Calculated properties

HSE06 gives BaCaSr2Zn2Bi4 in Cm an energy of mixing ΔE_mix (reference states: BaSrZnBi2 and CaSrZnBi2, both in space group Cmc21) of 4.050 meV/atom.